| Crystal | System | Theory | Remark | Result |
|---|---|---|---|---|
| amorphous InGaZnO4 | O atom (bonded to 1 In, 1 Ga and 2 Zn; 3.33 Å from the defect) at an O vacancy holding one H (charge -1; as H on metal; the missing O was bonded to 2 In, 1 Ga and 1 Zn; nearest metals In at 2.1 Å, Ga at 2.1 Å, Zn at 2.2 Å, In at 2.3 Å and Zn at 3.3 Å) | HSE06 on r²SCAN geometries | such values missed their lab check; a learned potential made the glass; it may ionize in a larger cell; metals trap two of the electrons, and in HSE06 such forms are almost never as stable as charge +1 | quadrupole coupling C_Q of ¹⁷O 2.35 MHz |
| a-GaZnO (Ga:Zn = 1:5) | O atom (bonded to 1 Ga and 2 Zn; to 4 Zn without the defect; 2.65 Å from the defect) at an O vacancy holding two H (charge 0; as two H on metals; the missing O was bonded to 2 Ga and 1 Zn; nearest metals Ga at 1.7 Å, Zn at 1.9 Å, Ga at 2.9 Å, Zn at 3.4 Å and Zn at 3.6 Å) | DFT (r2SCAN) | such values missed their lab check; a learned potential made the glass; includes a lasting rearrangement of the glass | quadrupole coupling C_Q of ¹⁷O 4.40 MHz; field-gradient asymmetry η 0.69 |
| Ga2O3 with an amorphous structure | O atom (bonded to 3 Ga; 3.66 Å from the defect) at interstitial H (charge -1; as H on metal; nearest metals Ga at 1.5 Å, Ga at 2.7 Å, Ga at 2.9 Å, Ga at 3.1 Å and Ga at 3.4 Å) | LAK on r²SCAN geometries | such values missed their lab check; a learned potential made the glass; usually not the lowest form at this charge | quadrupole coupling C_Q of ¹⁷O 4.54 MHz |
| amorphous In-Ga-Zn oxide (In:Ga:Zn = 4:2:3) | O atom (neighbours In at 2.10 Å (which has 5 O), In at 2.15 Å (5 O), In at 2.21 Å (5 O), In at 2.52 Å (6 O); 2.56 Å from the defect) at an O vacancy (charge 0; the missing O was bonded to 3 In; nearest metals In at 1.5 Å, In at 2.1 Å, In at 2.5 Å, Zn at 2.8 Å and Zn at 3.3 Å) | LAK on r²SCAN geometries | such values missed their lab check; a learned potential made the glass | quadrupole coupling C_Q of ¹⁷O -2.52 MHz; field-gradient asymmetry η 0.79 |
| amorphous In-Ga-Zn oxide (In:Ga:Zn = 2:1:1) | O atom (bonded to 1 In, 1 Ga and 2 Zn; to 1 In, 1 Ga and 1 Zn without the defect; 3.30 Å from the defect) at interstitial H (charge +1; as a hydroxyl; nearest metals Zn at 2.5 Å, Ga at 2.5 Å, In at 2.6 Å, Ga at 2.7 Å and In at 2.8 Å) | HSE06 on r²SCAN geometries | such values missed their lab check; a learned potential made the glass | quadrupole coupling C_Q of ¹⁷O 4.23 MHz |
| amorphous InGaZnO_x (In/Ga/Zn molar ratio 5/1/6) | O atom (bonded to 4 In at 2.06 to 2.44 Å), quenched sample no. 2, free of defects | r²SCAN with semicore states | such values missed their lab check; a learned potential made the glass | quadrupole coupling C_Q of ¹⁷O -1.29 MHz |
| amorphous InGaZnO_x (In/Ga/Zn molar ratio 1/2/1) | O atom (bonded to 2 Ga and 1 Zn; 2.73 Å from the defect) at an O vacancy holding two H (charge 0; as two H on metals; the missing O was bonded to 1 In, 2 Ga and 1 Zn; nearest metals Zn at 1.9 Å, Ga at 2.0 Å, In at 2.2 Å, Ga at 3.0 Å and Ga at 3.2 Å) | LAK on r²SCAN geometries | such values missed their lab check; a learned potential made the glass; includes a lasting rearrangement of the glass | quadrupole coupling C_Q of ¹⁷O 4.72 MHz |
| amorphous InGaZnO_x (In/Ga/Zn molar ratio 3/1/2) | O atom (bonded to 1 In, 1 Ga and 1 Zn at 1.83 to 2.10 Å), quenched sample no. 1, free of defects | DFT (r2SCAN) | such values missed their lab check; a learned potential made the glass | quadrupole coupling C_Q of ¹⁷O 5.57 MHz; field-gradient asymmetry η 0.44 |
| amorphous In-Ga-Zn oxide (In:Ga:Zn = 1:1:2) | O atom (bonded to 1 Ga and 2 Zn; 2.93 Å from the defect) at an O vacancy holding one H (charge -1; as H on metal; the missing O was bonded to 2 Ga and 1 Zn; nearest metals In at 1.8 Å, Zn at 2.1 Å, Ga at 2.7 Å, In at 3.0 Å and Ga at 3.1 Å) | HSE06 on r²SCAN geometries | such values missed their lab check; a learned potential made the glass; it may ionize in a larger cell; metals trap two of the electrons, and in HSE06 such forms are almost never as stable as charge +1; the sign means little, as η is near 1 | quadrupole coupling C_Q of ¹⁷O -4.40 MHz |
| a-InGaO (In:Ga = 1:2) | O atom (bonded to 2 In and 2 Ga; to 1 In and 2 Ga without the defect; 3.17 Å from the defect) at an O vacancy holding one H (charge -1; as H on metal; the missing O was bonded to 4 Ga; nearest metals Ga at 1.7 Å, Ga at 2.0 Å, Ga at 2.2 Å, Ga at 2.2 Å and Ga at 3.3 Å) | HSE06 on r²SCAN geometries | such values missed their lab check; a learned potential made the glass; it may ionize in a larger cell; metals trap two of the electrons, and in HSE06 such forms are almost never as stable as charge +1 | quadrupole coupling C_Q of ¹⁷O 4.38 MHz |
| amorphous In-Ga-Zn oxide (In:Ga:Zn = 1:3:6) | O atom (bonded to 4 Zn at 1.88 to 2.00 Å), defect-free, quenched sample 4 | DFT (r2SCAN) | such values missed their lab check; a learned potential made the glass | quadrupole coupling C_Q of ¹⁷O -2.26 MHz; field-gradient asymmetry η 0.15 |
| a-InGaO (In:Ga = 3:1) | O atom (bonded to 2 In and 1 Ga; 3.32 Å from the defect) at an O vacancy holding one H (charge +1; as H on metal; the missing O was bonded to 3 In and 1 Ga; nearest metals Ga at 1.8 Å, In at 2.3 Å, In at 2.4 Å, In at 2.8 Å and In at 3.7 Å) | DFT (r2SCAN) | such values missed their lab check; a learned potential made the glass | quadrupole coupling C_Q of ¹⁷O 5.31 MHz; field-gradient asymmetry η 0.20 |
| amorphous In-Ga-Zn oxide (In:Ga:Zn = 1:3:2) | O atom (bonded to 2 In and 2 Zn; 2.98 Å from the defect) at interstitial H (charge -1; as H on metal; nearest metals Zn at 1.7 Å, Zn at 2.1 Å, Ga at 2.5 Å, In at 3.2 Å and Zn at 3.4 Å) | HSE06 on r²SCAN geometries | such values missed their lab check; a learned potential made the glass; usually not the lowest form at this charge | quadrupole coupling C_Q of ¹⁷O -2.63 MHz |
| amorphous In-Ga-Zn oxide (In:Ga:Zn = 3:1:1) | O atom (bonded to 2 In and 1 Ga; 3.39 Å from the defect) at interstitial H (charge -1; as a hydroxyl; nearest metals In at 2.7 Å, In at 2.7 Å, In at 2.9 Å, In at 3.0 Å and Ga at 3.0 Å) | DFT (r2SCAN) | such values missed their lab check; a learned potential made the glass; metals trap two of the electrons, and in HSE06 such forms are almost never as stable as charge +1 | quadrupole coupling C_Q of ¹⁷O 4.23 MHz; field-gradient asymmetry η 0.56 |
| a-InZnO (In:Zn = 1:3) | O atom (of a hydroxyl; neighbours Zn at 2.03 Å (which has 4 O), Zn at 2.04 Å (4 O), Zn at 2.09 Å (4 O); H at 1.003 Å; 1.0 Å from the defect) at interstitial H (charge +1; as a hydroxyl; nearest metals Zn at 2.3 Å, Zn at 2.4 Å, Zn at 2.4 Å, Zn at 2.6 Å and Zn at 2.6 Å) | LAK on r²SCAN geometries | such values missed their lab check; a learned potential made the glass | quadrupole coupling C_Q of ¹⁷O -4.22 MHz; field-gradient asymmetry η 0.38 |
| amorphous InGaZnO_x (In/Ga/Zn molar ratio 10/1/1) | O atom (bonded to 4 In; 3.70 Å from the defect) at an O vacancy holding two H (charge +2; as one H on metal and a hydroxyl; the missing O was bonded to 4 In; nearest metals In at 2.1 Å, In at 2.2 Å, In at 2.3 Å, In at 2.3 Å and In at 3.4 Å) | HSE06 on r²SCAN geometries | such values missed their lab check; a learned potential made the glass | quadrupole coupling C_Q of ¹⁷O 2.86 MHz |